Task: estimate the r2SCAN+rVV10 result for the reaction Te-O + HF → Te-F + H-O of one molecule with one Te-O bond in amorphous TeO2 (at one 2.22 Å bond picked for a low transition state, with the attacked Te bonded to 4 O, and the leaving O to 2 Te at an angle of 132° to the bond, before the molecule comes) (remark: a learned potential made the glass).
Answer: q_Bader(attacked Te) 2.29 e and Bader charge q(O) of the leaving atom -1.19 e

Q: What does optB88-vdW//rev-vdW-DF2 give for the reaction Ir(EtCp)(cod)* → Ir(cyclo[C(CHCH3)CHCHCHCH])(cod)* + H* on Ir(211) precovered with 7.7 O per nm² (1.82 nm² cell, cod: 1,5-cyclooctadiene) (remark: the same calculation in rev-vdW-DF2 missed its lab check on clean surfaces' barriers; the clean surface was searched harder than the layer; it binds differently on the clean surface)?
A: The change in apparent activation energy relative to the clean surface, both measured from the gas phase is 2.04 eV.

Q: What does HISS give for interstitial O in HfZrO4 in Pc (net spin 0 μB at charge +2 and 1 μB at charge +1, in a metastable form at charge +2) (remark: one charge is never the lowest (negative U); the host itself traps this carrier about as well; this method missed its lab check)?
A: The (1+/2+) charge transition level above the VBM is 0.87 eV and the (1+/2+) charge transition level below the CBM is 5.63 eV.

Q: What does r2SCAN + one-dimensional multiphonon theory with HSE06 coupling give for the complex formed by antimony on a lattice site and carbon in an interstitial position (Sb(Si)–C(i)) in diamond cubic elemental silicon (net spin moment: 1 μB for charge 0, 0 μB for charge -1) (remark: one charge would lose its carrier to a band; such values missed their lab check badly, and real capture can be far faster)?
A: The electron trapping cross-section at 300 K, direct multiphonon mechanism, trap charge 0 before capture is 1.6e-15 cm².

Q: What does r2SCAN on HSE06 geometries give for the complex formed by gallium on the arsenic site and tellurium incorporated on the arsenic sublattice (Ga(As)–Te(As)) in zinc-blende gallium monoarsenide in #216 (net charge 0, electron spin 1/2, roughly Cs local symmetry)?
A: The N↑ − N↓ summed over all As atoms is 0.35 electrons, the N↑ − N↓ summed over all Ga atoms is 0.60 electrons and the N↑ − N↓ summed over all Te atoms is 0.05 electrons.

Q: What does r2SCAN with half a core hole give for an O atom (neighbours Ga at 1.85 Å (which has 4 O), Zn at 1.91 Å (4 O), Zn at 1.98 Å (3 O); 2.44 Å from the defect) at an O vacancy (charge 0; the missing O was bonded to 1 Ga and 3 Zn; nearest metals Zn at 1.3 Å, Zn at 1.6 Å, Zn at 1.8 Å, Ga at 2.3 Å and Zn at 3.3 Å) in amorphous Ga-Zn-O with Ga:Zn = 1:5 (broadening width 1 eV, energies corrected to reproduce the experimental peak in ZnO) (remark: not checked against measurements; a learned potential made the glass)?
A: The O K-edge XANES peak height (absolute cross section, peak 1 of 2) is 1.24 Mb and the oxygen K-edge photoabsorption cross section at peak 2 of 2 is 0.52 Mb.

Q: What does DD-PBE0 on HSE06 geometries give for chromium incorporated on the tin sublattice (Cr(Sn)) in rutile tin(IV) oxide (charge +1, spin 1/2, about D2h symmetry, nucleus: Cr with 6 O at 1.89 to 1.90 Å, part of the defect and with the most spin) (remark: transition-metal guests' couplings missed their lab check; the ground state is unsure; the orbital term is left out, and may be large)?
A: The A_iso(⁵³Cr) is 30.9 MHz and the chromium-53 anisotropic hyperfine coupling T (A∥ = a_iso + 2T) is 25.0 MHz.

Task: estimate the DD-PBE0 on HSE06 geometries result for the complex formed by nitrogen incorporated on the oxygen sublattice and phosphorus incorporated on the silicon sublattice (N(O)–P(Si)) in zircon-type ZrSiO4 (charge -1, spin 1/2, about C1 symmetry, nucleus: O with 1 Si at 1.61 Å and 2 Zr at 2.19 to 2.21 Å, 2.21 Å from the atom with the most spin) (remark: this charge is never the stable one).
Answer: ¹⁷O A_iso 6.06 MHz, ¹⁷O dipolar hyperfine coupling T (A∥ = a_iso + 2T) -1.74 MHz and Voronoi spin population of the atom 0.040 electrons

Task: estimate the rev-vdW-DF2 result for an ordered monolayer of the sulfonic acid C10H5F17O3S (R-SO3H → RSO3* + H*, R = 1H,1H,2H,2H-perfluorodecyl, H* on a surface anion) on pristine (001) facet of monoclinic-phase HfO2 (coverage 2.53 molecules nm⁻², 2 per surface cell) (remark: includes a rearrangement of the surface).
Answer: no. of gauche bonds in tails 0 per cell, avg. no. of bonds to substrate 2 per molecule and mean O_ads–Hf_surf bond length 2.21 Å

Q: What does rev-vdW-DF2//r2SCAN+rVV10 give for the etch step *CoCl + *Cl → CoCl2(g) (the Co is an adatom, and takes Cl from the terrace) on Cl-covered Co(0001) (4.8 Cl atoms per nm² on the terrace) (surface unit cell of 0.84 nm²) (remark: not checked against measurements; a lower path may exist; the saddle may be that of another motion)?
A: The barrier height is 0.19 eV and the reverse barrier height referenced to the adsorbed products is 0.33 eV.

Q: What does HSE06 on r2SCAN geometries give for an O atom (bonded to 1 In and 2 Zn; 2.66 Å from the defect) at interstitial H (charge -1; as H on metal; nearest metals Zn at 1.7 Å, In at 1.9 Å, Zn at 2.2 Å, Zn at 3.3 Å and In at 3.5 Å) in amorphous In-Ga-Zn-O (In:Ga:Zn = 5:1:6) (remark: such values missed their lab check; a learned potential made the glass; usually not the lowest form at this charge)?
A: The NQCC C_Q for ¹⁷O is 3.21 MHz.

Task: estimate the collision-limit rate theory on CCSD(T)//ωB97X-D3(BJ) result for the reaction of Al(CH3O)Cl2 with CH3OH to form Al(CH3O)2Cl and HCl in the gas phase (remark: the same calculation in ωB97M-V missed its lab check on rates; no saddle was found, and the real rate may be far lower; the pair may be trapped as a complex).
Answer: upper limit to log₁₀ k at 100 °C (high-pressure limit, k in cm³ molecule⁻¹ s⁻¹) -13.3, upper limit to log₁₀ k at 200 °C (high-pressure limit, k in cm³ molecule⁻¹ s⁻¹) -12.7, upper limit to log₁₀ k at 300 °C (high-pressure limit, k in cm³ molecule⁻¹ s⁻¹) -12.3 and upper limit to log₁₀ k at 400 °C (high-pressure limit, k in cm³ molecule⁻¹ s⁻¹) -12.1